We ran r²SCAN on SrGeO$_3$ (space group P2$_1$/c, monoclinic) and found that its average volume of strontium atoms by Bader partitioning is 16.8 Å3, its average volume of germanium atoms by Bader partitioning is 8.5 Å3 and its average volume of oxygen atoms by Bader partitioning is 16.2 Å3.

We ran r²SCAN on NaTlCa$_2$F$_8$ (space group Pmmm, orthorhombic) and found that its average volume of sodium atoms by Bader partitioning is 8.2 Å3, its average volume of thallium atoms by Bader partitioning is 14.2 Å3, its average volume of calcium atoms by Bader partitioning is 11.5 Å3 and its average volume of fluorine atoms by Bader partitioning is 14.4 Å3.

We ran r²SCAN on Nb$_4$VRu (space group P4/mmm, tetragonal) and found that its average volume of niobium atoms by Bader partitioning is 16.6 Å3, its average volume of vanadium atoms by Bader partitioning is 13.2 Å3 and its average volume of ruthenium atoms by Bader partitioning is 19.3 Å3.

When Ti$_2$Ni$_2$Pt (space group P4/mbm, tetragonal) is calculated with r²SCAN, the average volume of titanium atoms by Bader partitioning is 9.2 Å3, the average volume of nickel atoms by Bader partitioning is 13.8 Å3 and the average volume of platinum atoms by Bader partitioning is 20.8 Å3.

We ran r2SCAN+rVV10 on KScGeS$_4$ (space group P2$_1$/m, monoclinic) and found that its average volume of potassium atoms by Bader partitioning is 21.5 Å3, its average volume of scandium atoms by Bader partitioning is 10.8 Å3, its average volume of germanium atoms by Bader partitioning is 11.8 Å3 and its average volume of sulfur atoms by Bader partitioning is 30.3 Å3.

When BaCu(TeO$_3$)$_2$ (space group C2/c, monoclinic) is calculated with r2SCAN+U, the average volume of barium atoms by Bader partitioning is 26.0 Å3, the average volume of copper atoms by Bader partitioning is 10.9 Å3, the average volume of tellurium atoms by Bader partitioning is 19.4 Å3 and the average volume of oxygen atoms by Bader partitioning is 17.0 Å3.

When YFeSb$_2$ (space group P4/nmm, tetragonal) is calculated with r²SCAN, the average volume of yttrium atoms by Bader partitioning is 16.3 Å3, the average volume of iron atoms by Bader partitioning is 15.4 Å3 and the average volume of antimony atoms by Bader partitioning is 30.3 Å3.

When Ba$_2$GeO$_4$ (space group P2$_1$/c, monoclinic) is calculated with r²SCAN, the average volume of barium atoms by Bader partitioning is 26.2 Å3, the average volume of germanium atoms by Bader partitioning is 8.5 Å3 and the average volume of oxygen atoms by Bader partitioning is 18.7 Å3.

When Ca$_3$Ni$_4$Sn$_4$ (space group I$\bar{4}$3m, cubic) is calculated with r²SCAN, the average volume of calcium atoms by Bader partitioning is 15.0 Å3, the average volume of nickel atoms by Bader partitioning is 16.1 Å3 and the average volume of tin atoms by Bader partitioning is 30.2 Å3.

We ran r²SCAN on Ti6FeS2 (space group P-62m) and found that its average volume of titanium atoms by Bader partitioning is 11.7 Å3, its average volume of iron atoms by Bader partitioning is 20.0 Å3 and its average volume of sulfur atoms by Bader partitioning is 19.8 Å3.

When ZrTa$_3$Ru$_4$ (space group Pmmm, orthorhombic) is calculated with r²SCAN, the average volume of zirconium atoms by Bader partitioning is 12.8 Å3, the average volume of tantalum atoms by Bader partitioning is 13.7 Å3 and the average volume of ruthenium atoms by Bader partitioning is 18.8 Å3.

We ran r²SCAN on WRhPt$_2$ (space group Pmmn, orthorhombic) and found that its average volume of tungsten atoms by Bader partitioning is 12.7 Å3, its average volume of rhodium atoms by Bader partitioning is 14.0 Å3 and its average volume of platinum atoms by Bader partitioning is 16.3 Å3.

When YAu$_7$Zn$_5$ (space group Imm2, orthorhombic) is calculated with r²SCAN, the average volume of yttrium atoms by Bader partitioning is 14.9 Å3, the average volume of gold atoms by Bader partitioning is 21.0 Å3 and the average volume of zinc atoms by Bader partitioning is 11.8 Å3.

We ran r²SCAN on WPd2 (space group Immm) and found that its average volume of tungsten atoms by Bader partitioning is 14.3 Å3 and its average volume of palladium atoms by Bader partitioning is 15.1 Å3.

When ScTi2Co2 (space group I4/mmm) is calculated with r²SCAN, the average volume of scandium atoms by Bader partitioning is 12.2 Å3, the average volume of titanium atoms by Bader partitioning is 11.6 Å3 and the average volume of cobalt atoms by Bader partitioning is 21.8 Å3.

We ran r2SCAN+rVV10 on NaScCl4 (space group Pbcn) and found that its average volume of sodium atoms by Bader partitioning is 9.2 Å3, its average volume of scandium atoms by Bader partitioning is 9.6 Å3 and its average volume of chlorine atoms by Bader partitioning is 32.2 Å3.

When NdGeSi (space group Imma, orthorhombic) is calculated with r²SCAN, the average volume of neodymium atoms by Bader partitioning is 20.6 Å3, the average volume of germanium atoms by Bader partitioning is 23.6 Å3 and the average volume of silicon atoms by Bader partitioning is 21.3 Å3.

We ran r²SCAN on Pd$_8$CuSi$_2$ (space group C2/m, monoclinic) and found that its average volume of palladium atoms by Bader partitioning is 16.0 Å3, its average volume of copper atoms by Bader partitioning is 12.0 Å3 and its average volume of silicon atoms by Bader partitioning is 9.3 Å3.

We ran r²SCAN on Nb$_2$SnC (space group C2/m, monoclinic) and found that its average volume of niobium atoms by Bader partitioning is 14.2 Å3, its average volume of tin atoms by Bader partitioning is 24.5 Å3 and its average volume of carbon atoms by Bader partitioning is 11.5 Å3.

We ran r2SCAN+U on Sr$_3$YFe$_2$O$_8$ (space group Cm, monoclinic) and found that its average volume of strontium atoms by Bader partitioning is 16.0 Å3, its average volume of yttrium atoms by Bader partitioning is 13.2 Å3, its average volume of iron atoms by Bader partitioning is 7.0 Å3 and its average volume of oxygen atoms by Bader partitioning is 13.6 Å3.

When RbKAgI3 (space group P21/m) is calculated with r2SCAN+rVV10, the average volume of rubidium atoms by Bader partitioning is 29.6 Å3, the average volume of potassium atoms by Bader partitioning is 22.1 Å3, the average volume of silver atoms by Bader partitioning is 23.4 Å3 and the average volume of iodine atoms by Bader partitioning is 54.5 Å3.

We ran r²SCAN on Ca$_2$Ir$_5$Si$_4$ (space group Fmmm, orthorhombic) and found that its average volume of calcium atoms by Bader partitioning is 13.3 Å3, its average volume of iridium atoms by Bader partitioning is 23.8 Å3 and its average volume of silicon atoms by Bader partitioning is 11.2 Å3.

When Ru$_4$InSn$_6$ (space group I$\bar{4}$2m, tetragonal) is calculated with r²SCAN, the average volume of ruthenium atoms by Bader partitioning is 19.5 Å3, the average volume of indium atoms by Bader partitioning is 22.5 Å3 and the average volume of tin atoms by Bader partitioning is 21.5 Å3.

When BiSb$_3$Te$_6$ (space group P2$_1$/m, monoclinic) is calculated with r2SCAN+rVV10, the average volume of bismuth atoms by Bader partitioning is 28.8 Å3, the average volume of antimony atoms by Bader partitioning is 26.7 Å3 and the average volume of tellurium atoms by Bader partitioning is 39.7 Å3.